Calculated properties

1. CaZnP (C2/m, No. 12): r²SCAN energy above the convex hull 75 meV per atom, atomisation energy per atom 3.22 eV/atom, volumetric mass density 3.58 g cm⁻³